| compound | symmetry | case | functional | remark | result | expt. |
|---|---|---|---|---|---|---|
| TiTa2Te4 | C2/m | - | PET-OMat-S (machine-learned potential) | without LO-TO splitting | highest Γ-point phonon frequency 242 cm⁻¹ | - |
| Mg4TeSeCl4 | C2/m | - | rev-vdW-DF2 | - | E_form -1.6 eV/atom | - |
| LaPtGa2 | - | slab cut parallel to the (001) plane, thickness ≈ 9 Å, indices referred to the ordered cell, In substituted for the outermost Ga | PBEsol | - | workfunction 4.2 eV | - |
| MgAg2TiS4 | I-4 | - | PET-OMat-S+D3(BJ) (machine-learned potential) | - | atomic volume 22 A^3/atom | - |
| Mo3Al8 | C2/m | (100) surface plane, 4.5 Å thick film | HSEsol | - | workfunction 4.0 eV | - |
| Rb2CdZn2O4 | C2/m | (110) surface plane, 13.1 Å thick film | HSE06 | - | EA 1.7 eV | - |
| Cs4Cl3Br | I4/mmm | - | PBEsol | - | min. optical phonon freq. at Γ (imag. as negative) 27.33 cm⁻¹ | - |
| MnRh5Cu2 | I4/mmm | - | PET-OMat-S (machine-learned potential) | - | C44 134.3 GPa; ν_VRH 0.274; longitudinal wave speed cL in a polycrystal 5.217 km s⁻¹; polycrystalline shear wave velocity 2.913 km s⁻¹; Debye temperature ΘD from the average sound velocity 406.9 K | - |
| ScTiCu4Al2 | I41/amd | (110) surface plane, 6.4 Å thick film | PBEsol+DMFT | - | highest long-lived on-site d-electron moment in the paramagnetic (PM) phase 0.372 Bohr magnetons; max. instantaneous d moment 1.721 Bohr magnetons; quasi-particle mass in units of the bare band mass 1.149 | - |
| Ga3Bi | P63/mmc | (0001) surface plane, 11.5 Å thick film | r2SCAN-L | doubtful: it includes the strain energy of another functional's geometry | surface formation energy 0.4 J/m² | - |
| YScO3 | Pnma | La substituting for Sc, 12.5% La | HSE06 | - | calculated largest energy gap near the Fermi level 5.918 eV; calculated energy of the lowest unoccupied state relative to the highest occupied state 5.918 eV | YScO3 (amorphous): band gap = 6.0 eV (film) |
| Zr4GaSnC2 | P-6m2 | neutral antisite Sn on the Ga sublattice, 32-atom supercell, referenced to the pure elements | PBEsol | - | energy of formation -0.5 eV | - |